Calculated properties

P on O's site in free-standing monolayer BiOCl / dielectric-dependent range-separated hybrid r2SCAN (remark: such values missed their lab check) / (2+/1+) level relative to the valence band maximum: 2.75 eV / (2+/1+) level's depth below the conduction band minimum: 2.18 eV / position of the +2/+1 defect transition level relative to E_vac: -6.06 eV / (1-/2-) level relative to the valence band maximum: 4.63 eV / (1-/2-) level's depth below the conduction band minimum: 0.30 eV / position of the -1/-2 defect transition level relative to E_vac: -4.18 eV
ordered Hf0.5Zr0.5O2 [P-1], substitutional Pd on the Zr site (Pd_Zr), an ordered alloy / r2SCAN with HSE06 band edges (remark: a charge may not be stable) / zero-phonon line (ZPL) for electron capture at q = -1: 2.85 eV / relaxation energy E_rel (electron capture, initial charge -1): 1.92 eV / average phonon energy for electron capture in charge state -1: 38 meV / classical nonradiative multiphonon (NMP) barrier for electron capture in charge state -1: 0.11 eV / full width at half maximum of the emission band at 300 K for electron capture at charge -1: 0.80 eV